Simulation summary

Within GGA-PBEsol, AuMnS2 (space group P2/c, no. 13) is found to have a longitudinal sound velocity vl (polycrystalline) of 4.516 km s⁻¹, a vt (polycrystal) of 2.246 km s⁻¹ and a θD from elastic constants of 295.7 K.
Within PET-OMat-S (machine-learned potential), ZnIr2Ge (space group Fm-3m) is found to have a longitudinal sound velocity vl (polycrystalline) of 4.288 km s⁻¹, a vt (polycrystal) of 1.875 km s⁻¹ and a θD from elastic constants of 260.1 K.
Pd2NiIn (space group P4/mmm) was studied in r²SCAN, where its longitudinal sound velocity vl (polycrystalline) equals 4.713 km s⁻¹, its vt (polycrystal) equals 2.318 km s⁻¹ and its θD from elastic constants equals 314.2 K.
HgNaPbSb (space group F-43m, no. 216) was studied in vdW-DF3-opt2, where its longitudinal sound velocity vl (polycrystalline) equals 2.443 km s⁻¹, its vt (polycrystal) equals 1.100 km s⁻¹ and its θD from elastic constants equals 121.5 K.